Computed values

Ba2ZnCdO2Se2 [Pm, no. 6]; r2SCAN (remark: doubtful: the cell and its end members may not have kept one structure); ΔH_mix relative to BaZnOSe (Pm) and BaCdOSe (Pm) 14.93 meV per atom